According to r²SCAN, intermetallic Ta<sub>3</sub>Ru<sub>5</sub> in No. 65 has an interband contribution to ε<sub>2</sub> at 3 eV of 32 and an interband contribution to ε<sub>2</sub> at 5 eV of 17.
According to HSE06, La4Al2O9 in P21/c has a theoretical smallest direct gap of 5.73 eV and a theoretical E<sub>g</sub>^SOC of 5.71 eV.